Computed values

crystal; symmetry; lab value; theory; result
trigonal PbGe5Te6; P3m1; -; r2SCAN+rVV10; net spin moment 0.0 μB/atom
hexagonal SrPd2Ag3 intermetallic; P6/mmm; -; DFT-r2SCAN; formation energy -0.3 eV atom⁻¹
Mg2SiO4; Cmc21; Mg2SiO4 (forsterite, Pnma): formation enthalpy -519.8 kcal/mol; DFT-HSE06; formation energy -2.7 eV atom⁻¹
monoclinic LiBiO2 (lithium bismuth oxide); C2/c; -; DD-r2SCANH with spin-orbit coupling; excess of the smallest direct bandgap over the fundamental bandgap at the DD-r2SCANH level 0.00 eV
monoclinic BeICl; C2/m; -; r2SCAN+rVV10; formation energy -1.1 eV atom⁻¹
orthorhombic IrBeSi (iridium beryllium silicide); Pnma; -; DFT-r2SCAN; "density ρ 10.60 g/cc; energy relative to competing phases 34 meV atom⁻¹; E_coh per atom 5.78 eV atom⁻¹; N(EF) 0.16 per eV per atom"
rock-salt SnSb; Fm-3m; -; DFT-r2SCAN; "r2SCAN electron-phonon resistivity at 300 K in the lowest-resistivity direction 10.55 micro-ohm cm; ρ_max/ρ_min over crystal directions in r2SCAN 1; Ziman resistivity ρe-ph at T = 77 K (r²SCAN) 2.17 micro-ohm cm; r2SCAN relative temperature coefficient of the electron-phonon resistivity, d(ln ρ)/dT, at 300 K 0.34 % per K; τ_Drude (300 K, r2SCAN) 6.2 fs; plasma energy ħω_p (r2SCAN) 8.64 eV"
KMnSb; P4/nmm; -; DFT-HSE06; computed smallest valence-to-conduction band separation at the same k-point 1.77 eV